Task: estimate the DFT (r2SCAN) result for amorphous Sn35Zn27Al20Ga18 oxide (remark: a learned potential made the glass).
Answer: static dielectric constant 12.1

Task: estimate the DFT (r2SCAN) result for Zr0.56La0.27Hf0.12Si0.05O1.865 glass (remark: a learned potential made the glass).
Answer: static dielectric constant 22.2

Task: estimate the DFT (r2SCAN) result for In0.49Sn0.4W0.11O1.865 glass (remark: a learned potential made the glass).
Answer: static dielectric constant 16.6

Task: estimate the DFT (r2SCAN) result for Ga30Ge8Se8Te54 glass (remark: a learned potential made the glass).
Answer: static dielectric constant 16.5

Task: estimate the DFT (r2SCAN) result for Si0.71B0.23Al0.06O1.855 glass (remark: a learned potential made the glass).
Answer: static dielectric constant 3.76

Task: estimate the DFT (r2SCAN) result for Sn0.76In0.12Ga0.06Zn0.06O1.85 glass (remark: a learned potential made the glass).
Answer: static dielectric constant 15.5

Task: estimate the DFT (r2SCAN) result for amorphous Si42Ge21Se37 (remark: a learned potential made the glass).
Answer: static dielectric constant 12.6

Task: estimate the DFT (r2SCAN) result for As31Ge6S7Te56 glass (remark: a learned potential made the glass).
Answer: static dielectric constant 24.9

Q: What does DFT (r2SCAN) give for amorphous Si58B42 oxynitride with 18% N (remark: a learned potential made the glass)?
A: The static dielectric constant is 4.29.

Q: What does DFT (r2SCAN) give for SiAlBOxNy glass (Si:Al:B = 45:37:18, O:N = 79:21) (remark: a learned potential made the glass)?
A: The static dielectric constant is 6.30.

Q: What does DFT (r2SCAN) give for In0.31Ga0.29Zn0.29Sn0.11O1.41 glass (remark: a learned potential made the glass)?
A: The static dielectric constant is 13.3.

Task: estimate the DFT (r2SCAN) result for amorphous Si47N43O10 at 2.877 g/cm³ (remark: a learned potential made the glass).
Answer: static dielectric constant 9.13